Simulation summary

Compound	System	Method	Remark	Result
Si dangling bond (backed by one Ge, one O and one Si) near the interface of HfO$_{2}$/SiO$_{2}$ on Si$_{0.5}$Ge$_{0.5}$(001) strained to Si	0.7 Å into the Si0.5Ge0.5 from interface 1, the upper (001) face of Si0.5Ge0.5 against SiO2, total charge 0, reaction: Si-H → bare Si + H in a nearby bond	HISS + transition-state theory with a kT/h prefactor	one path at one site in one model; the same calculation in HSE06 missed its lab check	decadic logarithm of the forward rate constant in 1/s, corrected for zero-point energy, at 125 °C -29.5; decadic logarithm of the forward rate constant in 1/s, corrected for zero-point energy, at 400 °C -12.0; log10 k$_{r}$ (s⁻¹, ZPE-corrected, T = 125 °C) 1.6; log10 k$_{r}$ (s⁻¹, ZPE-corrected, T = 400 °C) 6.5
an N dangling bond (backed by two Ga and one Al) near the interface of Si3N4 on the polar faces of Al0.25Ga0.75N	0.9 Å into the Al0.25Ga0.75N from interface 2, the N face, (000-1), of Al0.25Ga0.75N against Si3N4, total charge +1, reaction: N-H + H on an anion → bare N + H2	HISS + transition-state theory with a kT/h prefactor	one path at one site in one model; a lower spin state wasn't relaxed; not checked against measurements	decadic logarithm of the forward rate constant in 1/s, corrected for zero-point energy, at 125 °C -60.0; decadic logarithm of the forward rate constant in 1/s, corrected for zero-point energy, at 400 °C -30.0
near-interface Ge dangling-bond defect backed by one Ge and two Si at SiO$_{2}$ on relaxed Si$_{0.5}$Ge$_{0.5}$(001)	0.5 Å into the Si0.5Ge0.5 from interface 2, total charge 0, reaction: Ge-H + HCl → Ge-Cl + H2	r²SCAN+rVV10 + transition-state theory with a kT/h prefactor	one path at one site in one model; the start differs between HSE06 and r2SCAN; not checked against measurements	decadic logarithm of the forward rate constant in 1/s, corrected for zero-point energy, at 125 °C 5.7; decadic logarithm of the forward rate constant in 1/s, corrected for zero-point energy, at 400 °C 8.9
V_O near the a-Al$_{2}$O$_{3}$/β-Ga$_{2}$O$_{3}$($\bar{2}$01) interface	6.0 Å into the β-Ga2O3 from interface 1, total charge +2, reaction: H in the O vacancy + H on a nearby anion → the vacancy + H2	r²SCAN + transition-state theory with a kT/h prefactor	one path at one site in one model; not checked against measurements	decadic logarithm of the forward rate constant in 1/s, corrected for zero-point energy, at 125 °C 0.0; decadic logarithm of the forward rate constant in 1/s, corrected for zero-point energy, at 400 °C 5.5; log10 k$_{r}$ (s⁻¹, ZPE-corrected, T = 125 °C) 6.1; log10 k$_{r}$ (s⁻¹, ZPE-corrected, T = 400 °C) 9.1
Si dangling bond back-bonded to three Si atoms near the SiO$_{2}$/Si(001) interface (model 3)	0.8 Å into the Si from interface 2, total charge 0, reaction: Si• + HF → Si-F + H	r²SCAN + transition-state theory with a kT/h prefactor	one path at one site in one model; the released atom ends up bonded, not free; not checked against measurements	decadic logarithm of the forward rate constant in 1/s, corrected for zero-point energy, at 125 °C 2.1; decadic logarithm of the forward rate constant in 1/s, corrected for zero-point energy, at 400 °C 6.7
SiO$_{2}$ on biaxially strained Si$_{0.75}$Ge$_{0.25}$(001) (in-plane lattice constant of Si)	Si dangling bond (backed by two Si and one Ge, a centre of the Pb family) near the interface, 0.9 Å into the Si0.75Ge0.25 from interface 1, total charge 0, reaction: Si-H + NH3 → Si-NH2 + H2	HSE06 + transition-state theory with a kT/h prefactor	one path at one site in one model; not checked against measurements	decadic logarithm of the forward rate constant in 1/s, corrected for zero-point energy, at 125 °C -3.5; decadic logarithm of the forward rate constant in 1/s, corrected for zero-point energy, at 400 °C 3.4; log10 k$_{r}$ (s⁻¹, ZPE-corrected, T = 125 °C) -3.4; log10 k$_{r}$ (s⁻¹, ZPE-corrected, T = 400 °C) 3.5
a Ge dangling bond (backed by three Ge) near the interface of GeO2 on Ge(001)	0.9 Å into the Ge from interface 1, total charge 0, reaction: Ge• + HCl → Ge-Cl + H	HISS + transition-state theory with a kT/h prefactor	one path at one site in one model; an end point may not be fully relaxed; may include a change elsewhere in the stack; not checked against measurements	decadic logarithm of the forward rate constant in 1/s, corrected for zero-point energy, at 125 °C -4.2; decadic logarithm of the forward rate constant in 1/s, corrected for zero-point energy, at 400 °C 3.0; log10 k$_{r}$ (s⁻¹, ZPE-corrected, T = 125 °C) 8.0; log10 k$_{r}$ (s⁻¹, ZPE-corrected, T = 400 °C) 10.3
an O vacancy near the interface of amorphous Al2O3 on ZnO(11-20)	5.5 Å into the ZnO from interface 1, total charge 0, reaction: the O vacancy + H2 → 2 H on its cations	r²SCAN+rVV10 + transition-state theory with a kT/h prefactor	one path at one site in one model; not checked against measurements	decadic logarithm of the forward rate constant in 1/s, corrected for zero-point energy, at 125 °C 9.0; decadic logarithm of the forward rate constant in 1/s, corrected for zero-point energy, at 400 °C 10.8; log10 k$_{r}$ (s⁻¹, ZPE-corrected, T = 125 °C) -5.0; log10 k$_{r}$ (s⁻¹, ZPE-corrected, T = 400 °C) 2.6
a Si dangling bond (backed by three Si) near the interface of HfSiO4 on Si(001)	0.5 Å into the Si from interface 2, the lower (001) face of Si against HfSiO4, total charge 0, reaction: Si-H + H′2 → Si-H′ + HH′	HSE06 + transition-state theory with a kT/h prefactor	one path at one site in one model; this method missed its lab check	decadic logarithm of the forward rate constant in 1/s, corrected for zero-point energy, at 125 °C -17.6; decadic logarithm of the forward rate constant in 1/s, corrected for zero-point energy, at 400 °C -4.9; log10 k$_{r}$ (s⁻¹, ZPE-corrected, T = 125 °C) -18.1; log10 k$_{r}$ (s⁻¹, ZPE-corrected, T = 400 °C) -5.2
regular Ga–O bond near the a-SiO$_{2}$/β-Ga$_{2}$O$_{3}$($\bar{2}$01) interface	0.0 Å into the β-Ga2O3 from interface 1, total charge 0, reaction: Ga-O + H2O → Ga-OH + H-O	r²SCAN + transition-state theory with a kT/h prefactor	one path at one site in one model; the bonds that change differ from those named; not checked against measurements	decadic logarithm of the forward rate constant in 1/s, corrected for zero-point energy, at 125 °C 8.2; decadic logarithm of the forward rate constant in 1/s, corrected for zero-point energy, at 400 °C 10.3; log10 k$_{r}$ (s⁻¹, ZPE-corrected, T = 125 °C) 2.7; log10 k$_{r}$ (s⁻¹, ZPE-corrected, T = 400 °C) 7.1
near-interface O vacancy at SiO$_{2}$ on fully relaxed Si$_{0.25}$Ge$_{0.75}$(001)	0.1 Å into the Si0.25Ge0.75 from interface 1, total charge +1, reaction: Si-H-Si → Si-Si + H on a nearby anion	HSE06 + transition-state theory with a kT/h prefactor	one path at one site in one model; not checked against measurements	decadic logarithm of the forward rate constant in 1/s, corrected for zero-point energy, at 125 °C -10.5; decadic logarithm of the forward rate constant in 1/s, corrected for zero-point energy, at 400 °C -0.7
non-defective In-O bond near the Al$_{2}$O$_{3}$-on-In$_{0.5}$Ga$_{0.5}$As(001) interface (cation-terminated)	0.5 Å into the amorphous Al2O3 from interface 1, the upper cation-terminated (001) face of In0.5Ga0.5As against Al2O3, total charge 0, reaction: among the atoms of In-O + H2, a step that breaks As-In, As-In, Ga-O, In-O and H-H and forms In-O, In-O, Ga-H and O-H	HISS + transition-state theory with a kT/h prefactor	one path at one site in one model; a more direct path may be much lower; not checked against measurements	decadic logarithm of the forward rate constant in 1/s, corrected for zero-point energy, at 125 °C 5.1; decadic logarithm of the forward rate constant in 1/s, corrected for zero-point energy, at 400 °C 8.5